First-principles data

With r2SCAN+U, we obtain for Mn5SnO8 (P1) an energy above the hull (EAH) of 85 meV/atom, a ρ of 5.21 g/cc and a ΔEf with SOC of -1.938 eV/atom.

Calculations on Ca2La4Bi3N2 (I4/mmm) with r2SCAN+rVV10 yield a computed electronic band gap Eg with SOC included of 0.00 eV.

With DFT-r2SCAN, we obtain for RbDy2CuS4 (Cmcm) an energy offset between the first and second valence bands of 0.04 eV.

With DFT-r2SCAN, we obtain for Ba2MgAg2 (P4/mbm) a reflectance at 450 nm of 49 %, a reflectance at 550 nm of 52 %, a reflectance at 633 nm of 65 % and a reflectance at 650 nm of 65 %.

With DFT-r2SCAN, we obtain for W2Ru3Ga (P4/mmm) a total DOS at the Fermi energy calculated with SOC of 0.76 per eV per atom.

With r2SCAN+U+rVV10 shifted to the HSE06 gap, we obtain for FeBrCl (Cmc21) a direct optical absorption onset E_onset at 1 μm⁻¹ of 3.19 eV, a computed absorption onset relative to the band gap of 0.15 eV, a direct optical absorption onset E_onset at 10 μm⁻¹ of 4.25 eV, a linear absorption coefficient (direct transitions, 589 nm) of 0.00 per μm and a limiting efficiency of a 0.5-micrometre-thick solar cell based on the direct absorption spectrum of 2.4 %.

With DFT-r2SCAN, we obtain for Hf2CuZn (Fm-3m) an average atomic basin volume of hafnium from Bader analysis of 16.0 Å3, an average atomic basin volume of copper from Bader analysis of 18.4 Å3 and an average atomic basin volume of zinc from Bader analysis of 18.8 Å3.

With DFT-r2SCAN, we obtain for NbIrB3 (Cmcm) a CIE 1976 lightness of 77, an a* of 2, a CIELAB b* of -2 and a CIE 1976 a,b chroma of 3.

Calculations on CsNaLaCl5 (C2/c) with DFT-HSE06 yield a computed direct gap Eg^dir of 6.37 eV and a computed electronic band gap Eg with SOC included of 6.24 eV.

With r2SCAN+rVV10, we obtain for CsZrPS5 (P-1) a C11 of 16.6 GPa, a C12 of 6.2 GPa, a C13 of 6.6 GPa, a C22 of 56.1 GPa, a C23 of 9.1 GPa and a C33 of 33.2 GPa.

Calculations on LiRa2AtO6 (Fm-3m) with DFT-r2SCAN yield a NN At–O separation of 2.00 Å, a NN Li–O separation of 2.25 Å and a NN Ra–O separation of 3.01 Å.

Calculations on La7Ni5In6Ge3 (P-6) with DFT-r2SCAN yield a formation enthalpy of -0.7 eV/atom.